AgCuCl2 [P-4m2, #115]
functional: DFT (PBE)
D_calc: 4.291 g/cm3
avg. NN distance r_NN: 2.422 Å
mean interatomic distance between copper and its 4 nearest neighbouring atoms: 2.355 Å
mean interatomic distance between silver and its 4 nearest neighbouring atoms: 2.621 Å

(010)-oriented NbHfO4 surface [Pmmn, #59], d_slab = 3.6 Å
functional: MACE-MPA-0 (machine-learned potential)
surface energy γ: 0.86 J m⁻²

(100)-oriented Ge2Si surface [Imma, #74], 4.0 Å layer with hydrogen surface passivation
functional: revPBE
calculated min. direct gap: 2.147 eV

PtSnS4 [P2/m, #10], 2D sheet, 2-layer stack
functional: GLLB-SC
calculated min. direct gap: 2.121 eV

YBi2SbS6 [Cm], sheet, 2 layers
functional: vdW-DF-C09
remark: doubtful
ionization energy: 5.64 eV

NbZrHfTiO8 [Pmmm, #47]
functional: revPBE
remark: doubtful: it includes the strain energy of another functional's geometry
excess enthalpy over a mechanical mixture of Pmmm TiHf2NbO8 and Pmmm TiZr2NbO8: 0.804 meV/atom

ordered W0.5Mo0.5S1.75Se0.25 [P3m1, #156]
functional: PBE+D3(BJ)
calculated largest spacing between adjacent energy levels near the Fermi level: 0.722 eV
calculated energy of the lowest unoccupied state relative to the highest occupied state: 0.722 eV

ordered ZnS0.4Se0.4Te0.2 [Imm2, #44], phosphorus at the selenium position (site 2 of 2), 1 out of 6
functional: DFT (PBEsol)
a: 3.952 Å
unit-cell parameter b: 3.915 Å
unit cell dimension c: 28.26 Å
mean dopant–neighbour distance over the 4 closest atoms: 2.285 Å
relative change in mean atomic volume: -0.919 %

Mn5O8 [C2/m, #12], neutral missing oxygen atom (site 2 of 3), periodic cell with 26 atoms
functional: DFT (PBE)
net μ_spin per cell: 0.000 μ_B
maximum local spin moment: 3.595 μ_B

Si2N2O [Cmc21], (010) surface, 11.0 Å film
functional: DFT (PBE)
ionization energy: 6.30 eV

(111)-oriented L12-ordered CuAu3 surface, d_slab = 9.2 Å
functional: r2SCAN meta-GGA
avg. NN distance r_NN: 2.767 Å
height difference between the highest and lowest nuclei in the film: 7.013 Å
shortest interatomic distance: 2.730 Å

ordered Ge0.5Si0.5O2 [C222_1, #20]
functional: optB88-vdW
remark: doubtful: it includes the strain energy of another functional's geometry
ΔE_f: -2.13 eV per atom